MgC2 (space group P42/mnm), (110) surface, 5.5 Å film / r2SCAN+rVV10 / computed band gap: 3.46 eV
TaO$_{2}$I (space group Cmcm) / TASK / computed band gap: 1.39 eV
zincblende MgS / TM / computed band gap: 3.69 eV
Y2TeSe2 (space group C2/m) / PBEsol0 / computed band gap: 1.94 eV
RhCo4Al5 (space group P4/mmm), (101) surface, 11.2 Å film / PBEsol / computed band gap: 0.00 eV
(100) Hf$_{2}$AlSi$_{2}$ surface (space group Immm), 5.7 Å film / HISS / computed band gap: 0.00 eV
Ba$_{2}$Pt$_{4}$InSn (space group P$\bar{3}$m1) / HSE12 / computed band gap: 0.00 eV
(010) MgIn$_{3}$Sn$_{2}$ surface (space group Cmmm), 21.4 Å film / PBEsol / computed band gap: 0.00 eV
(10$\bar{1}$0) Y$_{3}$NiGa$_{3}$Sn$_{2}$ surface (space group P$\bar{6}$2m), 12.4 Å film / HSE06 / computed band gap: 0.00 eV
(10$\bar{1}$0) SmAgPb surface (space group P6$_{3}$mc), 4.2 Å film / PBEsol+SOC / computed band gap: 0.00 eV
V3Mo2Ru (space group Cmmm), (010) surface, 19.2 Å film / r2SCAN / computed band gap: 0.00 eV
LaS2 (space group Immm) / evGW@r2SCAN / computed band gap: 3.40 eV
Bi2MgSn (space group I-42d), (110) facet, 9.5 Å thick film / HSE06 / computed band gap: 0.66 eV
(100) NbRhPtCu surface (space group I$\bar{4}$m2), 7.8 Å film / LDA / computed band gap: 0.00 eV
(10$\bar{1}$0) Sc$_{3}$RuRh$_{2}$Ga$_{3}$ surface (space group P$\bar{6}$2m), 12.6 Å film / HSE06 / computed band gap: 0.00 eV
(100) Ta$_{4}$MoC$_{4}$ surface (space group I4/m), 6.9 Å film / HSE06 / computed band gap: 0.00 eV
Nb$_{3}$Cr (space group Fm$\bar{3}$m) / HSE06 / computed band gap: 0.00 eV
CdGaBiTe (space group Cm) / HSE06 / computed band gap: 0.00 eV
ZrPt$_{8}$ (space group I4/mmm) / PBEsol / computed band gap: 0.00 eV
(100) CsLi$_{2}$Sb surface (space group Pmmn), 19.1 Å film / HSE06 / computed band gap: 1.53 eV
(100) Ti$_{3}$MoN$_{2}$ surface (space group C2/m), 8.5 Å film / rev-vdW-DF2 / computed band gap: 0.00 eV
Hf2CuGe (space group P21/m), (010) surface, 7.5 Å film / PBEsol / computed band gap: 0.00 eV
(10$\bar{1}$0) La$_{6}$In$_{2}$Al surface (space group P$\bar{6}$2m), 14.6 Å film / HSE12s / computed band gap: 0.00 eV
(010) Ca$_{2}$PdAu surface (space group P2$_{1}$/m), 6.7 Å film / WC / computed band gap: 0.00 eV
CaIn$_{2}$Ga$_{2}$ (space group I4/mmm) / HISS / computed band gap: 0.00 eV
MoCo$_{3}$Al$_{2}$ (space group P4/mmm) / r2SCAN-L / computed band gap: 0.00 eV
Pd2AsTe, (11-20) film, about 8 Å thick / LDA / computed band gap: 0.00 eV
(100) V$_{5}$Sn surface (space group Cmmm), 4.3 Å film / v2-sregTM / computed band gap: 0.00 eV
LaCuAlSi2 (space group I-4m2), (100) surface, 4.1 Å film / HSEsol / computed band gap: 0.00 eV
Ni$_{2}$InGa$_{2}$, (10-10) film, about 11 Å thick (on the ordered crystal's own axes) / HSE06 / computed band gap: 0.00 eV
MgIn$_{8}$, (001) film, about 10 Å thick, with Al for the outermost In / GAM / computed band gap: 0.00 eV
Ti2FeIr2PdZn2 (space group P-4m2) / HSE06 / computed band gap: 0.00 eV